PET-OMat-S (machine-learned potential) predicts that TiMgCs<sub>2</sub>Br<sub>6</sub> in No. 164 (remark: doubtful: the cell and its end members may not have kept one structure) has a mixing energy relative to CsTiBr<sub>3</sub> and CsMgBr<sub>3</sub> in the P63/mmc structure of 16.66 meV/atom.